Simulation summary

- porous low-k organosilicate glass (SiCOH) with two methyl groups per three Si atoms (simulated as Si27C18O45H54), reaction Si-O + H2O → Si-OH + H-O of one molecule with one Si-O bond, molecular precursor state at one 148° Si–O–Si bridge selected for a low transition state, bond to be broken 1.61 Å, 4 O on the attacked Si, 2 Si on the leaving O: r2SCAN+rVV10 (remark: the glass is a bond-switching model) partial charge of the attacked silicon from Bader analysis 3.27 e, Bader charge on the leaving O atom -1.64 e, Bader charge of the molecule-derived O -1.25 e, net Bader charge on the transferring H 0.62 e
- gas-phase ligand exchange Si(CH3)3(N(CH3)2) + SiH2Cl2 → SiCl(CH3)3 + SiH2ClN(CH3)2: ωB97X-D3(BJ) Si–N bond distance (reacting bond, first reactant) 1.74 angstrom, Mayer bond order of the reacting Si-N bond in the first reactant 1.07, Hirshfeld atomic charge on silicon in reactant 1 0.41 e, length of the reacting Si–Cl bond in the second reactant 2.04 angstrom, Mayer bond order (MBO) of the reactive Si–Cl bond in the second reactant 1.18, q(Si) (Hirshfeld, second reactant) 0.35 e
- Si–H bond-breaking reaction of Si(GeH3)F2–H, a cluster model for SiGe, with OH⁻(aq), 3 additional explicit water molecules, 1 M etchant, associative mechanism: ωB97M-V/SMD//B3LYP-D4 (remark: this method missed its lab check) free energy of the pre-reaction complex with respect to the isolated reactants at 25 °C 33.9 kJ/mol, relative Gibbs energy of intermediate 1 (adduct, 25 °C, separated reactants = 0) -58.9 kJ/mol, Gibbs energy of the Si–H cleavage transition state (TS2) at 25 °C measured from the reactants at infinite separation 16.6 kJ/mol, free energy of intermediate 2, with the bond cleaved and a new group on the centre, relative to the isolated reactants at 25 °C 13.4 kJ/mol, ΔGPC relative to isolated reactants (T = 25 °C) -145.6 kJ/mol
- Ru monomer on W(110) with a quarter of the first-layer atoms replaced by Ag: r2SCAN+rVV10 (remark: the added element's arrangement is assumed) ΔE for adatom–surface atom exchange -0.916 eV